Simulation summary

formula  space group  case  functional  remark  result
a Ga dangling bond (backed by three N) with added SH near the interface of Al2SiO5 on GaN(0001)  -  0.8 Å into the GaN from interface 1, the Ga face, (0001), of GaN against Al2SiO5  DFT-HSE06  one site in one model; the passivant also bonds to other atoms; its depth differs with its charge  net magnetic moment (spin only) in charge state 0 0.00 μB
substrate-free Hf0.5Zr0.5O2 film with a thickness of 8 cation layers, cut parallel to the (011) plane of the polar Pca21 crystal  -  polar axis c, Hf and Zr in alternate planes, with 1 × (O added as a peroxide) on each face per 37 Å² cell, faces named by its polarization as cut  r²SCAN+rVV10  not checked against measurements; the film left that phase as it relaxed, and what it became depends on the search  expansion (+) or contraction (−) of the 1–2 cation layer spacing relative to bulk (numbering starts at the face the polarization points toward) -35.3 %; expansion (+) or contraction (−) of the 2–3 cation layer spacing relative to bulk (numbering starts at the face the polarization points toward) 39.4 %; expansion (+) or contraction (−) of the 3–4 cation layer spacing relative to bulk (numbering starts at the face the polarization points toward) -28.4 %; expansion (+) or contraction (−) of the 4–5 cation layer spacing relative to bulk (numbering starts at the face the polarization points toward) 34.2 %; expansion (+) or contraction (−) of the 5–6 cation layer spacing relative to bulk (numbering starts at the face the polarization points toward) -28.3 %; expansion (+) or contraction (−) of the 6–7 cation layer spacing relative to bulk (numbering starts at the face the polarization points toward) 39.4 %
(0001) surface of β-Si3N4 with 6.0 F/nm² and 6.0 NH/nm²  -  O atom (bonded to C and Hf; accepting an H bond from N; one of 4 alike) of intact adsorbed Hf(OMe)4, coverage 0.67 per nm²  r²SCAN on r²SCAN+rVV10 geometries  at best metastable, as a reacted form is lower  ground-state partial charge on O from Bader analysis -1.22 e; Q_Bader of O (final state, incl. core-hole charge) -0.70 e; screening electrons gained by the adsorbate with the core hole (Bader count, which overstates charge transfer) 0.07; CLS_max − CLS_min for O 1s over like atoms (initial state) 0.40 eV
clean (110) surface of GaAs  -  O atom (bonded to O, and to 2 Ga of the surface) of intact adsorbed O3, coverage 0.74 per nm²  PBEsol ΔSCF on r²SCAN+rVV10 geometries  not checked against measurements; at best metastable, as a reacted form is lower; a bond of the surface opens; less sure, as electrons probably drifted into a level that the hole pulls down  O 1s core-level shift (CLS) from O bonded to O in the free O3 molecule -5.13 eV
amorphous SiO2 with an areal OH density of 4.1 groups/nm²  -  reaction O-H* + SiMe3(NEt2) → O-SiMe3* + HNEt2 (first ligand exchange), 1.45 nm² cell  HSE06-D3(BJ)//r²SCAN+rVV10  r2SCAN+rVV10 missed its lab check on barriers; a higher saddle may lie on the way; one patch of a glass that a learned potential made; the reference surface relaxed to a lower form; the saddle covers only a later part of the step; the saddle covers only part of the step  reverse barrier height with respect to the products in their adsorbed state 0.99 eV
zinc-blende ZnSe  F-43m  In–vacancy defect pair (In_Zn–V_Zn), charge -1, atom: Se with 3 Zn at 2.38 to 2.39 Å, 2.3 Å from the defect  HSE06 ΔSCF on r²SCAN geometries  such values missed their lab check, which had only other elements  Se 3d binding energy shift with respect to the pristine bulk -1.13 eV
beryllium- and hafnium-codoped wurtzite GaN, with 4.17% and 4.17% of cation sites occupied, respectively  -  stress-free, one quasi-random Ga44Be2Hf2N48 cell, single domain  DFT-r2SCAN  not checked against measurements  e33 0.77 C m⁻²; e31 -0.39 C m⁻²; e15 -0.26 C m⁻²; piezoelectric modulus e31,f of a laterally clamped film -0.59 C m⁻²
splitting of the Si–Si bond of the SiGe model cluster Si(OH)3-Si(SiH3)(GeH3)2 on reaction with the F⁻ anion under aqueous conditions  -  3 further explicit waters, etchant at 1 mol/L, associative path  r²SCAN-D4/SMD//B3LYP-D4  this method missed its lab check  ΔG of the reactant complex vs. separated reactants (25 °C) 5.3 kJ mol⁻¹; relative Gibbs energy of TS1 (Si-F formation, 25 °C, separated reactants taken as zero) 36.6 kJ mol⁻¹; free-energy difference at 25 °C (first intermediate, an adduct, minus separated reactants) 22.5 kJ mol⁻¹; Gibbs free energy of TS2 (Si–Si bond cleavage) relative to the separated reactants at 25 °C 26.2 kJ mol⁻¹; second-intermediate free energy referenced to the free reactants (bond broken, entering group bonded to the centre, 25 °C) -15.2 kJ mol⁻¹; G_rel of the 3rd TS (H transfer, T = 25 °C, zero at separated reactants) -5.9 kJ mol⁻¹
amorphous In-Ga-Zn oxide (In:Ga:Zn = 2:1:2)  -  O atom (bonded to 1 In, 1 Ga and 1 Zn; 3.12 Å from the defect) at interstitial H (charge -1; as a hydroxyl; nearest metals Zn at 2.5 Å, In at 2.8 Å, In at 3.0 Å, In at 3.1 Å and Zn at 3.2 Å)  LAK on r²SCAN geometries  such values missed their lab check; a learned potential made the glass; metals trap two of the electrons, and in HSE06 such forms are almost never as stable as charge +1  NQCC C_Q for ¹⁷O 4.16 MHz
aqueous conversion of [Mo(C6H4O2)(OH)2(H2O)2] (distorted octahedral, triplet, ligand bound by 2 phenolic O) to [MoO(C6H4O2)(H2O)2] (square pyramidal, singlet, ligand bound by 2 phenolic O)  -  balanced by liquid water; ligand, in any protonation state: catecholate  ωB97M-V/SMD//B3LYP-D4 with no outer waters  not checked against measurements  standard Gibbs energy change at 25 °C 8.8 kJ mol⁻¹
In-vacancy defect near the interface between Al2O3 and In0.5Ga0.5As(110)  -  2.6 Å into the In0.5Ga0.5As from interface 2, the lower (110) face of In0.5Ga0.5As against Al2O3, at a site bonded to 4 As  DFT-HSE06  one site in one model  net magnetic moment (spin only) in charge state 0 1 μB; R_min(As-As) across the vacancy (charge 0) 2.46 Å; highest Hirshfeld atomic spin density, on As, q = 0 0.34 μB
O interstitial near the amorphous HfO2/amorphous SiO2 interface  -  5.0 Å into the amorphous SiO2 from interface 1, bonded to 1 O + 1 Si at charge 0, bonded to 2 Si at charge -2  DFT-HSE06  one site in one model; this method missed its lab check; includes rebonding  configuration-coordinate difference ΔQ between the 0 and -2 charge states 9.9 amu^½ Å
outward O diffusion at Pt(111)  -  the most weakly bound atom of an adsorbed layer of 4.2 O atoms/nm² (2 per cell), with the others left on the surface, from its most stable site up to 2.15 Å deep to that on the surface  BEEF-vdW + harmonic transition-state theory on rescaled rev-vdW-DF2 geometries and vibrations  not checked against measurements  log₁₀ rate constant (s⁻¹) at 200 °C 11.9; log₁₀ rate constant (s⁻¹) at 300 °C 12.1; log₁₀ rate constant (s⁻¹) at 400 °C 12.2
hydroxylated monoclinic ZrO2(-111), with 4.5 bridging OH per nm²  -  C atom (bonded to 3 H and O) of intact adsorbed SiMe3(OMe), coverage 0.75 per nm²  r²SCAN on r²SCAN+rVV10 geometries  a bond of the surface opens  ground-state partial charge on C from Bader analysis 0.46 e; Q_Bader of C (final state, incl. core-hole charge) -0.61 e; screening electrons gained by the adsorbate with the core hole (Bader count, which overstates charge transfer) 0.11
hexagonal La2O3  P-3m1  Sb on La's site, net spin 0 μB at charge 0 and 1 μB at charge -1  HISS + one-dimensional multiphonon theory with HSE06 coupling  one charge is never the lowest (negative U); from an extrapolated curve; such values missed their lab check badly, and real capture can be far faster  direct multiphonon-emission cross section for conduction-band electron capture at 300 K, q = 0 1.7e-20 cm²
bare ruthenium (0001) substrate  -  band of the rock of CH3 bonded to N (the 2nd highest in wavenumber of 3 such; one mode per cell) at the reacting site before the step NMe2* → MeN=CH2* + H* (earlier: NMe2 is adsorbed alone), 1.0 nm² cell  r²SCAN+rVV10  not checked against measurements  surface-normal component of the infrared intensity per cell 0.0 km/mol
amorphous In-Ga mixed oxide with a molar In-to-Ga ratio of 3:1  -  O atom (bonded to 4 In; 3.28 Å from the defect) at an O vacancy holding one H (charge +1; as H on metal; the missing O was bonded to 4 In; nearest metals In at 2.2 Å, In at 2.3 Å, In at 2.3 Å, In at 2.4 Å and In at 3.6 Å)  DFT-r2SCAN  not checked against measurements; a learned potential made the glass; without the cell's charged background, about 0.2 eV higher per unit of positive charge; with the core hole its sign may differ  initial-state oxygen 1s core-electron binding energy minus its mean value in the film without defects -0.09 eV; initial-state ΔBE(O 1s) vs. the same atom without the defect 0.17 eV
adsorbate-free Ir(111) surface  -  ordered monolayer of the phosphonic acid C12H24F3O3P (R-PO(OH)2 → RPO3H* + ½ H2, R = 12,12,12-trifluorododecyl), 4.49 molecules per nm², 2 per cell  BEEF-vdW on rev-vdW-DF2 geometries  this kind of calculation missed its lab check; such changes were mostly too negative  work function shift ΔΦ on coating -0.17 eV
amorphous Ga-Zn mixed oxide with a molar Ga-to-Zn ratio of 1:2  -  O atom (neighbours Ga at 1.85 Å (which has 3 O), Ga at 1.90 Å (4 O), Ga at 1.90 Å (4 O); 1.91 Å from the defect) at an O vacancy holding one H (charge +1; as H on metal; the missing O was bonded to 3 Ga; nearest metals Ga at 1.8 Å, Ga at 1.9 Å, Ga at 2.5 Å, Zn at 3.4 Å and Zn at 3.6 Å)  HSE06 on r²SCAN geometries  such values missed their lab check; a learned potential made the glass; includes a lasting rearrangement of the glass  NQCC C_Q for ¹⁷O 5.76 MHz; η (EFG) 0.35
rutile tin dioxide  P42/mnm  In–N defect pair (In_Sn–N_O), charge +3, C1 symmetry, local vibrational mode: the 2nd highest of 2 found about its light atoms, an asymmetric O-N-O stretch  DFT-r2SCAN  -  kinetic energy distribution (KED) fraction for the N atom in the defect 0.55; normalized kinetic energy distribution (KED) weight in the mode for a neighboring O atom 1.38 Å away from the defect's N 0.21; normalized kinetic energy distribution (KED) weight in the mode for a neighboring O atom 1.35 Å away from the defect's N 0.10; polar angle θ of the displacement relative to c (defect N) 41 °
single Zn adatom at a type-A step edge (square microfacet) of Os(0001)  -  -  transition-state theory on PBEsol with r²SCAN+rVV10's prefactor  the same calculation in r2SCAN+rVV10 missed its lab check on barriers  intralayer hop rate per path on the terrace, 25 °C 4.2e+10 s⁻¹; intralayer hop rate per path on the terrace, 100 °C 9.1e+10 s⁻¹
aqueous Si–H bond cleavage in SiH3-H by H2O with the assistance of H3PO4  -  3 further explicit waters, etchant at 1 mol/L, direct path with no adduct  LC-ωPBE-D3(BJ)/SMD//B3LYP-D4  this method missed its lab check  ΔG of the reactant complex vs. separated reactants (25 °C) 26.0 kJ mol⁻¹; ΔG_TS relative to the free reactants at 25 °C (Si–O formed, Si–H broken, 4 H transferred) 125.9 kJ mol⁻¹; free energy of the product complex with respect to the isolated reactants at 25 °C -30.0 kJ mol⁻¹
am-Al2O3 with 7.2 F per nm² of surface  -  ligand transfer F* + NbCl5 → Cl* + NbFCl4, which hands Cl to a top Al atom (originally bonded to 2 O and 2 F), 1.11 nm² cell  HSE06-D3(BJ)//r²SCAN+rVV10  r2SCAN+rVV10 missed its lab check on barriers; a higher saddle may lie on the way; one patch of a glass that a learned potential made; the surface is metastable, as it has a lower form  activation barrier relative to the adsorbed state 0.70 eV; TS energy relative to separated reactants -0.84 eV; energy barrier of the back reaction from the adsorbed products 0.17 eV; overall barrier including desorption (largest rise from any state to a later one) 1.53 eV
rhombohedral lanthanum aluminate  -  Mg–H defect pair (Mg_Al–H_i), in its lowest form at each charge  HSEsol  rough, as the host's stress is far from linear; the supercell may bias an open shell's anisotropy; not checked against measurements  strain derivative of the defect formation energy, dE_f/dε, for biaxial tension in the (001) plane, q = +1, E_F at the VBM -292 meV/%; strain sensitivity of the defect formation energy under [100] uniaxial tensile stress, signed minimum over orientations (q = +1, Fermi level at VBM) -79 meV/%; formation energy change per unit tensile strain under [100] uniaxial stress, highest value over orientations, q = +1, E_F at the valence band maximum -9 meV/%
(100) silicon with a 2×1 dimer reconstruction and every dimer atom singly I-terminated  -  etch step (*Si)2(*SiI)SiI + H2O(g) → (*Si)2(*SiI)Si(OH) + HI(g) (H2O replacing I), 1.18 nm² cell  transition-state theory on HSE06-D3(BJ)//r²SCAN+rVV10 with a CCSD(T) cluster correction  r2SCAN+rVV10 missed its lab check on barriers; a higher saddle may lie on the way; includes the strain of a crowded layer  log₁₀ of the barrier-crossing rate (s⁻¹ per free site) from the gas phase at 25 °C and 1 Torr -15.9; log₁₀ of the barrier-crossing rate (s⁻¹ per free site) from the gas phase at 250 °C and 1 Torr -8.5; log₁₀ of the barrier-crossing rate (s⁻¹ per free site) from the gas phase at 600 °C and 1 Torr -4.5; log10(k/s⁻¹) for barrier crossing from the adsorbed state at 25 °C -10.2; log10(k/s⁻¹) for barrier crossing from the adsorbed state at 250 °C -2.0
ZnO  P63mc  Na on Zn's site at the threading edge (a-type) dislocation, Burgers vector 1/3⟨11-20⟩, line along [0001], glide plane (1-100), core structure: 8 ring, one defect per 10.4 Å of line  HSE06 on r²SCAN geometries  the same calculation in r2SCAN missed its lab check in Si  binding energy to the dislocation in charge state -1 (positive = attractive) 0.93 eV
oxygen-vacancy–nitrogen complex near the interface of a-SiO2-capped β-Ga2O3(-201)  -  1.0 Å into the β-Ga2O3 from interface 1  HISS  one site in one model; a metastable level in HSE06; the passivant doesn't stay bonded at the defect; the defect moves or rebonds away from this site; includes a wider rearrangement of the stack; the same calculation in HSE06 missed its lab check  ε(+4/+3) − E_VBM(β-Ga2O3) 2.81 eV
third transition state in the aqueous cleavage of the Si-O bond of SiF3-OHf(OH)3 (a cluster model of a silicate of Hf) by H3PO4  -  3 further explicit waters, etchant at 1 mol/L, associative path; at this point: Si-O breaks  B3LYP-D4/C-PCM  -  Si–O distance to the leaving group 2.593 Å; imaginary frequency magnitude 39 cm^-1
α-quartz GeO2  P3121  Al on Ge's site next to P on Ge's site, in its lowest form at each charge  DFT-r2SCAN  not checked against measurements  relaxation volume for q = +1, E_F at the VBM -6.1 Å3; relaxation volume in charge state +1 with the Fermi level at the conduction band minimum 0.6 Å3
N vacancy near the interface of Si3N4 on polar GaN surfaces  -  3.7 Å into the amorphous Si3N4 from interface 1, the Ga face, (0001), of GaN against Si3N4, at a site bonded to 3 Si  HISS  one site in one model; shallow levels aren't counted; a nearby site is lower; a lower state of another sort isn't counted; the defect moves or rebonds away from this site; includes a wider rearrangement of the stack; probably a metastable form  stable charge state q at E_F = E_V (GaN) 3 e
5-atom Re cluster on the Ta(110) surface  -  lowest form found, unreacted with the surface  RPBE  the same calculation in r2SCAN+rVV10 missed its lab check  energy gain per atom on clustering of isolated adatoms (positive if clustering is favorable) 0.12 eV; adatom detachment energy (one atom, final state an isolated adatom) 0.34 eV; E_f/atom, referenced to the bulk metal 0.61 eV; average binding energy per atom of the supported cluster, free-atom reference (positive = bound) 6.43 eV; fragmentation energy into adsorbed clusters of 3 and 2 atoms 0.72 eV
gaseous SiHMeCl  -  name: chlorohydrido(methyl)silicon  G0W0@ωB97X-D3(BJ)//ωB97X-D3(BJ)  not checked against measurements  ionisation energy of occupied level 1, counted from the highest, degenerate levels grouped 8.6 eV; ionisation energy of occupied level 2, counted from the highest, degenerate levels grouped 11.5 eV; ionisation energy of occupied level 3, counted from the highest, degenerate levels grouped 12.1 eV; ionisation energy of occupied level 4, counted from the highest, degenerate levels grouped 12.4 eV; ionisation energy of occupied level 5, counted from the highest, degenerate levels grouped 13.0 eV; ionisation energy of occupied level 6, counted from the highest, degenerate levels grouped 13.3 eV